formula  system  functional  remark  relaxation energy in charge state +1, from the equilibrium geometry of charge state 0 [eV]  Huang–Rhys S of the final charge state +1 after a vertical transition at the geometry of charge state 0  effective phonon energy ħΩ in charge state +1, along the +1/0 configuration coordinate [meV]  relaxation energy in charge state 0, from the equilibrium geometry of charge state +1 [eV]  Huang–Rhys S of the final charge state 0 after a vertical transition at the geometry of charge state +1  effective phonon energy ħΩ in charge state 0, along the +1/0 configuration coordinate [meV]
CuAu-type InGaAs2  Ti-on-Ga substitution (Ti_Ga), N↑ − N↓ equivalent to 0 μB at q = +1 and 1 μB at q = 0  DD-r2SCAN  such values missed their lab check  0.14  6.5  21  0.14  6.6  20